Simulation summary

Crystal; Space group; Functional; Result
NaLi3CrO5; P-1; r2SCAN; net magnetic moment 0.00 μB/atom
SnCuU; P6₃/mmc; PBE; "largest atomic moment 2.27 μB; magnetisation 0.53 T; size of the spin polarisation at Fermi level 40 %; lead of parallel spins over the best other order 11 meV per magnetic atom"
Fe₂La₇Sr₂N₉; I4/mmm; r2SCAN; "largest atomic moment 2.55 μB; magnetisation 0.00 T; size of the spin polarisation at Fermi level 0.0 %; lead of parallel spins over the best other order -4 meV per magnetic atom"
AlNiBO₄; Pnma; r2SCAN+U; calculated least direct gap 4.31 eV
SnHgAs₂; I4̄2d; PBE; calculated band gap 0.00 eV
In₄Pt₂La₅; Pbam; r2SCAN; volume 27.9 Å³/atom
Cd₄Ti₂O; P3̄m1; r2SCAN; formation energy -0.78 eV/atom
GaInZnSe₄; I4̄; HSEsol; "calculated least direct gap 2.20 eV; density 5.32 g/cm³; energy above competing phases 1 meV/atom"